V2CdBr6, neutral vacant Br site (next to 1 Cd and 2 V) in a sheet, 27-atom supercell; DFT-r2SCAN (remark: not the ground state); height between the outermost atoms: 3.096 Å; mean outward shift of the defect site's first shell of neighbours: -0.516 Å; largest shift of a host atom: 1.513 Å